1. polar orthorhombic HfO2 (space group 29) with cation-site Ca at 6.25% and compensating O vacancies on 3.12% of the O sublattice, (111)-oriented film at 0% epitaxial strain, biaxial, one Hf30Ca2O62 special quasirandom structure, uniform switching through the Pbcm phase, oxygen ions passing through the cation planes: r²SCAN (remark: not checked against measurements) energy barrier to polarisation reversal, ΔEb 165.7 meV per formula unit, energy offset of the reversed-polarization state from the starting state, without dopant migration 0.0 meV per formula unit, spontaneous polarisation along c, taken as half the switched charge 65.6 μC/cm²
2. polar orthorhombic ZrO2 (space group 29) with cation-site Sr at 6.25% and compensating O vacancies on 3.12% of the O sublattice, (111) film, εxx = εyy = 0%, single SQS cell (Zr30Sr2O62), lowest unconstrained switching pathway found, 32 f.u. switched: r²SCAN (remark: not checked against measurements) energy barrier to polarisation reversal, ΔEb 28.6 meV per formula unit
3. polar o-Hf0.5Zr0.5O2 co-doped on the cation sublattice with Ca (3.12%) and W (3.12%), mechanically free, single SQS configuration Hf15Zr15CaWO64, uniform polarization flip, spacer layers turn polar and polar layers turn into spacers: LDA (remark: not checked against measurements) energy barrier to polarisation reversal, ΔEb 47.4 meV per formula unit, energy offset of the reversed-polarization state from the starting state, without dopant migration -0.2 meV per formula unit, spontaneous polarisation along c, taken as half the switched charge 56.0 μC/cm²
4. polar orthorhombic Hf0.5Zr0.5O2 (space group 29) with cation-site Er at 6.25% and compensating O vacancies on 1.56% of the O sublattice, (001) thin film, in-plane biaxial strain 0%, one Hf15Zr15Er2O63 quasirandom supercell, homogeneous ferroelectric switching with the path passing through the tetragonal polymorph: LDA (remark: not checked against measurements) energy barrier to polarisation reversal, ΔEb 40.7 meV per formula unit, energy offset of the reversed-polarization state from the starting state, without dopant migration 13.1 meV per formula unit, spontaneous polarisation along c, taken as half the switched charge 51.4 μC/cm²
5. polar o-Hf0.5Zr0.5O2 co-doped on the cation sublattice with Mg (6.25%) and Ta (12.5%), fully relaxed, one Hf13Zr13Ta4Mg2O64 SQS, lowest unconstrained polarization switching pathway found for 32 f.u.: GGA-PBEsol (remark: not checked against measurements) energy barrier to polarisation reversal, ΔEb 43.5 meV per formula unit
6. polar orthorhombic ZrO2 (space group 29) with cation-site Y at 12.5% and compensating O vacancies on 3.12% of the O sublattice, (001) film, εxx = εyy = +2%, single SQS cell (Zr28Y4O62), lowest unconstrained switching pathway found, 32 f.u. switched: GGA-PBEsol (remark: not checked against measurements; a more distorted form of the stress-free polar phase is lower) energy barrier to polarisation reversal, ΔEb 17.6 meV per formula unit
7. titanium-doped HfO2 in the polar Pca2_1 phase, Ti on 6.25% of cation sites, (001)-oriented film at +1% epitaxial strain, biaxial, one Hf30Ti2O64 special quasirandom structure, uniform switching through the Pbcm phase, oxygen ions passing through the cation planes: HSE06 on r²SCAN+rVV10 geometries (remark: not checked against measurements) energy barrier to polarisation reversal, ΔEb 193.3 meV per formula unit
8. Pca21 Hf0.5Zr0.5O2 with Se replacing 3.12% of the anions, fully relaxed, one Hf16Zr16O62Se2 SQS, lowest unconstrained polarization switching pathway found for 32 f.u.: r²SCAN+rVV10 (remark: not checked against measurements; the path passes a structure below both polar states) energy barrier to polarisation reversal, ΔEb 26.0 meV per formula unit
9. polar o-HfO2 co-doped on the cation sublattice with Sc (12.5%) and W (6.25%), fully relaxed, one Hf26Sc4W2O64 SQS, lowest unconstrained polarization switching pathway found for 32 f.u.: r²SCAN (remark: not checked against measurements) energy barrier to polarisation reversal, ΔEb 35.1 meV per formula unit
10. tin-doped Hf0.5Zr0.5O2 in the polar Pca2_1 phase, Sn on 6.25% of cation sites, (001)-oriented film at 0% epitaxial strain, biaxial, one Hf15Zr15Sn2O64 special quasirandom structure, uniform switching through the Pbcm phase, oxygen ions passing through the cation planes: r²SCAN+rVV10 (remark: not checked against measurements) energy barrier to polarisation reversal, ΔEb 149.9 meV per formula unit, energy offset of the reversed-polarization state from the starting state, without dopant migration 0.6 meV per formula unit, spontaneous polarisation along c, taken as half the switched charge 69.0 μC/cm²
11. polar orthorhombic (Pca21) HfO2 with La on 6.25% of the cation sites and compensating vacancies on 1.56% of the O sites, (111) film at -3% biaxial strain, one quasi-random Hf30La2O63 cell, lowest unconstrained path found for polarization reversal in 32 formula units: r²SCAN (remark: not checked against measurements) energy barrier to polarisation reversal, ΔEb 26.1 meV per formula unit
12. polar orthorhombic HfO2 (space group 29) with cation-site Y at 6.25% and compensating O vacancies on 1.56% of the O sublattice, Hf30Y2O63 SQS (one configuration), (111) film strained biaxially by -2%, collective polarization reversal with role reversal of polar and spacer layers: HSE06 on r²SCAN+rVV10 geometries (remark: not checked against measurements) energy barrier to polarisation reversal, ΔEb 51.1 meV per formula unit
13. wurtzite Zn0.67Mg0.33O with tin substituted on 4.17% of cation sites and a compensating cation-vacancy concentration of 4.17% of cation sites, fully relaxed, one Zn28Mg16Sn2O48 SQS, lowest unconstrained polarization switching pathway found for 48 f.u.: HSE06 on r²SCAN+rVV10 geometries (remark: not checked against measurements) energy barrier to polarisation reversal, ΔEb 22.5 meV per formula unit
14. Pca21-phase ZrO2 doped with 6.25% Al and 3.12% Si (cation-site basis) and containing 1.56% compensating O vacancies (O-site basis), fully relaxed, one Zr29Al2SiO63 SQS, lowest unconstrained polarization switching pathway found for 32 f.u.: GGA-PBEsol (remark: not checked against measurements; the polar phase is strongly distorted) energy barrier to polarisation reversal, ΔEb 69.6 meV per formula unit
15. wurtzite Zn0.67Mg0.33O with 8.33% of the anions replaced by S, cell relaxed to zero stress, single Zn32Mg16O44S4 SQS, all units switched together via the layered hexagonal phase: HSE06 on r²SCAN+rVV10 geometries (remark: not checked against measurements) energy barrier to polarisation reversal, ΔEb 115.8 meV per formula unit
16. wurtzite GaN co-doped with Sr (12.5% of cation sites) and Ge (12.5% of cation sites), cell relaxed to zero stress, single Ga36Sr6Ge6N48 SQS, all units switched together via the layered hexagonal phase: GGA-PBEsol (remark: not checked against measurements) energy barrier to polarisation reversal, ΔEb 401.3 meV per formula unit, energy offset of the reversed-polarization state from the starting state, without dopant migration -5.5 meV per formula unit, spontaneous polarisation along c, taken as half the switched charge 125.7 μC/cm²
17. wurtzite ZnO with gallium substituted on 12.5% of cation sites and a compensating cation-vacancy concentration of 6.25% of cation sites, cell relaxed to zero stress, single Zn39Ga6O48 SQS, all units switched together via the layered hexagonal phase: LDA (remark: not checked against measurements) energy barrier to polarisation reversal, ΔEb 73.6 meV per formula unit, energy offset of the reversed-polarization state from the starting state, without dopant migration 7.1 meV per formula unit
18. wurtzite GaN co-doped with Sr (16.7% of cation sites) and Sn (16.7% of cation sites), cell relaxed to zero stress, single Ga32Sr8Sn8N48 SQS, all units switched together via the layered hexagonal phase: r²SCAN+rVV10 (remark: not checked against measurements) energy barrier to polarisation reversal, ΔEb 362.9 meV per formula unit, energy offset of the reversed-polarization state from the starting state, without dopant migration -9.5 meV per formula unit, spontaneous polarisation along c, taken as half the switched charge 117.3 μC/cm²
19. wurtzite AlN co-doped with B (8.33% of cation sites) and Gd (8.33% of cation sites), fully relaxed, one Al40B4Gd4N48 SQS, lowest unconstrained polarization switching pathway found for 48 f.u.: GGA-PBEsol (remark: not checked against measurements) energy barrier to polarisation reversal, ΔEb 71.6 meV per formula unit
20. polar orthorhombic (Pca21) HfO2 with Cr on 12.5% of the cation sites and compensating vacancies on 3.12% of the O sites, stress-free, one quasi-random Hf28Cr4O62 cell, uniform polarization reversal through the tetragonal structure: r²SCAN+rVV10 (remark: not checked against measurements; the tetragonal structure is distorted) energy barrier to polarisation reversal, ΔEb 105.6 meV per formula unit, energy offset of the reversed-polarization state from the starting state, without dopant migration 43.6 meV per formula unit, spontaneous polarisation along c, taken as half the switched charge 40.5 μC/cm²
21. polar orthorhombic Hf0.5Zr0.5O2 (space group 29) with cation-site Ca at 6.25% and compensating O vacancies on 3.12% of the O sublattice, Hf15Zr15Ca2O62 SQS (one configuration), (111) film strained biaxially by 0%, collective polarization reversal with role reversal of polar and spacer layers: r²SCAN (remark: not checked against measurements) energy barrier to polarisation reversal, ΔEb 54.8 meV per formula unit, energy offset of the reversed-polarization state from the starting state, without dopant migration 42.5 meV per formula unit, spontaneous polarisation along c, taken as half the switched charge 43.0 μC/cm²
22. Hf0.5Zr0.5O2 in the polar orthorhombic phase (space group Pca2_1, No. 29) with uncompensated V_O on 3.12% of O sites, (111) film, εxx = εyy = 0%, single SQS cell (Hf16Zr16O62), lowest unconstrained switching pathway found, 32 f.u. switched: r²SCAN (remark: not checked against measurements; a path that begins at a vacancy wasn't tried) energy barrier to polarisation reversal, ΔEb 58.6 meV per formula unit
23. polar orthorhombic (Pca21) Hf0.5Zr0.5O2 with N on 3.12% of the anion sites and compensating vacancies on 1.56% of the O sites, (111) film at -2% biaxial strain, one quasi-random Hf16Zr16O61N2 cell, uniform polarization reversal with oxygen crossing the cation planes, through Pbcm: GGA-PBEsol (remark: not checked against measurements) energy barrier to polarisation reversal, ΔEb 153.7 meV per formula unit, energy offset of the reversed-polarization state from the starting state, without dopant migration 20.5 meV per formula unit, spontaneous polarisation along c, taken as half the switched charge 66.1 μC/cm²
24. polar orthorhombic (Pca21) ZrO2 with La on 12.5% of the cation sites and W on 6.25% of the cation sites, stress-free, one quasi-random Zr26La4W2O64 cell, lowest unconstrained path found for polarization reversal in 32 formula units: GGA-PBEsol (remark: not checked against measurements; the path passes a structure below both polar states; its saddle is one of uniform reversal) energy barrier to polarisation reversal, ΔEb 4.7 meV per formula unit